{"formula": "Fe3Al", "sg": "Fm-3m", "case": "(100) surface", "xc": "r²SCAN", "γ_surf [J m-2]": 2.19}